aluminium antimonate (P2/c, no. 13) by derived from r2SCAN and from AFQMC on cohesion (with the RPA's size correction) -> volumetric cohesive energy from auxiliary-field quantum Monte Carlo 0.521 eV/Å³
orthorhombic beryllium silicon nitride (Pna21, no. 33) by derived from r2SCAN and from AFQMC on cohesion (with the RPA's size correction) -> volumetric cohesive energy from auxiliary-field quantum Monte Carlo 0.710 eV/Å³
3C-SiC (F-43m) by derived from r2SCAN and from AFQMC on cohesion (with the RPA's size correction) -> volumetric cohesive energy from auxiliary-field quantum Monte Carlo 0.626 eV/Å³
gallium aluminum oxide GaAlO3 (R-3, no. 148) by derived from r2SCAN and from AFQMC on cohesion (with the RPA's size correction) -> volumetric cohesive energy from auxiliary-field quantum Monte Carlo 0.628 eV/Å³
K1 N2 P1 (I-42d, no. 122) by derived from r2SCAN and from AFQMC on cohesion (with the RPA's size correction) -> volumetric cohesive energy from auxiliary-field quantum Monte Carlo 0.338 eV/Å³
LiBeBO3 (Cc) by derived from r2SCAN and from AFQMC on cohesion (with the RPA's size correction) -> volumetric cohesive energy from auxiliary-field quantum Monte Carlo 0.845 eV/Å³
calcium beryllium nitride CaBe2N2 (I4/mcm, no. 140) by derived from r2SCAN and from AFQMC on cohesion (with the RPA's size correction) -> volumetric cohesive energy from auxiliary-field quantum Monte Carlo 0.474 eV/Å³
Be2 N2 O1 Si1 (I-4m2, no. 119) by derived from r2SCAN and from AFQMC on cohesion (with the RPA's size correction) -> volumetric cohesive energy from auxiliary-field quantum Monte Carlo 0.760 eV/Å³